Pt4PdCu7 (P-3m1), Mn substituting for Cu (site 1 of 4), 14.3% Mn / HSE12s / density of states within about 0.4 eV of the Fermi energy 0.290 states/eV per atom / degree of spin polarisation around E_F -1.13 % / total spin moment m_s of the cell 4.327 Bohr magnetons / largest local spin magnetic moment μ_spin 4.395 Bohr magnetons
RhPt4Al5 (P4/m), (110) surface, 4.8 Å film / HSE06 / vacuum work function 4.61 eV
NaLiRa2Ag2As4 (C222) / r²SCAN / incompressibility 48 GPa
monoclinic CuPd₃Fe (C2/m) / PBEsol / cell length a 11.06 Å / unit cell dimension b 2.732 Å / lattice parameter c 8.996 Å / mass per unit volume 10.87 g/cm3 / mean nearest-neighbour (NN) spacing 2.577 Å / β angle of the conventional unit cell 99.29 °
orthorhombic Al₂GaNiRh₂Ti₃ (Amm2), neutral Ni antisite on the Ti site (NiTi) (site 2 of 2), 27-atom supercell, referenced to the pure elements / SOGGA11 (remark: doubtful: it includes the strain energy of another functional's geometry) / defect formation energy 1.22 eV
monoclinic CrPO₅ (Cc) / HSE12 / calculated largest energy gap near the Fermi level 3.667 eV / calculated gap between the highest occupied and lowest unoccupied levels 3.667 eV / largest local spin magnetic moment μ_spin 1.015 Bohr magnetons
cubic Cu₃ZnS₄ (P4̄3m) / PBEsol / density of states within about 0.4 eV of the Fermi energy 0.662 states/eV per atom / highest Γ-point phonon frequency of the simulation cell 319.3 1/cm
SnTiSSe₃, neutral Se monovacancy (VSe) (site 5 of 6) in a sheet, 36-atom supercell / r²SCAN+rVV10 / density of states within about 0.4 eV of the Fermi energy 0.195 states/eV per atom
orthorhombic MoSeTe (Imm2), freestanding sheet, 1L / HISS / calculated min. direct gap 1.654 eV
AlCa₂F₈, (100) surface slab, ~13 Å thick, indexed on the ordered crystal's axes, outermost Ca replaced by Sr / HISS / calculated bandgap energy 0.00 eV
orthorhombic W₃NbTa₂ (Cmmm), neutral W antisite on the Ta site (WTa) (site 2 of 3), 36-atom supercell / r²SCAN+SOC / density of states within about 0.4 eV of the Fermi energy 0.682 states/eV per atom
tetragonal ordered Mg₀.₂Zn₀.₈Se (I4̄), (100) face, slab thickness = 9.0 Å / r²SCAN / E_surf 0.80 J/m²
CsCl-type YAl, (110) face, slab thickness = 15.1 Å / r²SCAN (remark: doubtful: it includes the strain energy of another functional's geometry) / E_surf 1.13 J/m²
orthorhombic PdRb₂F₃Cl (Amm2), (110) face, slab thickness = 8.9 Å / vdW-DF3-opt1 / conduction band minimum below the vacuum level 3.43 eV
rhombohedral PtSrO₃ (R3̄), (112̄0) face, slab thickness = 11.1 Å / HSE06 / E_surf 1.10 J/m²
KBr3 (P-1), (001) surface, 21.0 Å film / HSE06 / calculated bandgap energy 2.69 eV